Simulation summary

- a-InGaZnO4 (cooling rate 270 K/ps), O atom (bonded to 2 In and 2 Zn; 3.61 Å from the defect) at an O vacancy holding one H (charge +1; as H on metal; the missing O was bonded to 1 In and 2 Zn; nearest metals Zn at 1.8 Å, In at 2.2 Å, Zn at 2.3 Å, In at 2.8 Å and Ga at 3.1 Å): r²SCAN (remark: such values missed their lab check; a learned potential made the glass; includes a lasting rearrangement of the glass; the sign means little, as η is near 1) C_Q (e²qQ/h) of ¹⁷O 4.20 MHz, EFG asymmetry parameter η 0.93